Simulation summary

Task: estimate the rVV10 result for molybdenum tantalum selenide (MoTaSe4) [P-6m2].
Answer: lowest optical-branch frequency at the BZ center (negative for an imaginary mode) 19.61 cm^-1

Q: What does GLLB-SC give for BaSrH3Cl [C2/m] (remark: doubtful)?
A: The electron band mass is 0.63 mₑ.

Q: What does DFT-HSE06 give for NbRu2Pt intermetallic [P4/mmm] (+2.25% [100]/[001] shear strain)?
A: The lowest optical-branch frequency at the BZ center (negative for an imaginary mode) is 115.1 cm^-1.

Q: What does DFT-HSE06 give for InTeS [Cmcm]?
A: The ΔEf is -0.40 eV atom⁻¹.